According to DFT (r2SCAN), the (0 1 0) facet of Co1 Mo1 Ti4 [Cmmm, no. 65] has a surface energy of 1.7 J/m². According to DFT (PBEsol), the (11$\bar{2}$3) facet of N2 Ti3 [R$\bar{3}$c, no. 167] has a surface energy of 2.4 J/m². According to r2SCAN+rVV10, the (1 1 1) facet of Er5 Tl3 [I4/mcm, no. 140] has a surface energy of 1.4 J/m². According to r2SCAN+rVV10, the (11$\bar{2}$6) facet of Cd1 Ga4 Sb4 Te1 [R3m, no. 160] (remark: may be polar) has a surface energy of 0.8 J/m². According to DFT (r2SCAN), the (0 0 1) facet of F2 Se3 Sn1 Sr2 [Pnma, no. 62] has a surface energy of 0.4 J/m². At the DFT (r2SCAN) level, the (3-1-24) surface of Sc3Ni2 [R-3] (no spin) shows a surface energy of 1.4 J/m². According to DFT (r2SCAN), the (2 1 2) facet of Ga3 Ir1 Tb1 [Pnma, no. 62] has a surface energy of 1.4 J/m². At the DFT (r2SCAN) level, the (0001) facet of Ir3 Zn1 [P6$_3$/mmc, no. 194] shows a surface energy of 1.9 J/m². According to DFT (PBEsol), the (0 0 1) facet of Ca1 O5 Ti2 [Pmmn, no. 59] has a surface energy of 0.7 J/m². At the r2SCAN+rVV10 level, the (20$\bar{2}$1) facet of Al5 Mg1 [P6/mmm, no. 191] (remark: perhaps lowered by a distortion) shows a surface energy of 0.8 J/m². According to r2SCAN+rVV10, the (0 1 1) facet of Ag2 Hg1 S1 Sn1 Te3 [P1, no. 1] has a surface energy of 0.3 J/m². According to DFT (r2SCAN), the (0001) surface of CsNdO2 [P63/mmc] has a surface energy of 0.4 J/m².